Simulation summary

ordered AlP$_{0.5}$As$_{0.5}$ in P3m1, No. 156; DFT-PBEsol; elastic stiffness coefficient c$_{33}$: 158.9 GPa; elastic stiffness coefficient c$_{44}$: 33.21 GPa; Poisson's ratio (Voigt–Reuss–Hill average): 0.280; calculated Vickers hardness (empirical relation): 6.177 GPa; polycrystalline longitudinal sound velocity: 6.605 km s⁻¹; speed of sound (shear waves, polycrystal): 3.654 km s⁻¹
Ga3AlAs3Sb in Pmm2; GFN1-xTB (tight binding); G$_H$: 22.55 GPa; aggregate Young's modulus Y (VRH): 60.00 GPa; Poisson's ratio (Voigt–Reuss–Hill average): 0.330; calculated Vickers hardness (empirical relation): 3.405 GPa; polycrystalline longitudinal sound velocity: 4.258 km s⁻¹; speed of sound (shear waves, polycrystal): 2.143 km s⁻¹
Ag$_3$Cu$_3$SnGe in Pmm2, No. 25; PET-OMat-S (machine-learned potential); B$_0$: 89 GPa
wurtzite gallium monoarsenide in P6$_3$mc, No. 186, +0.75% uniaxial strain along [0001]; GFN1-xTB (tight binding); E$_{strained}$ − E$_{unstrained}$: 0.456 meV atom⁻¹; uniaxial stress (+ tensile, − compressive): 0.797 GPa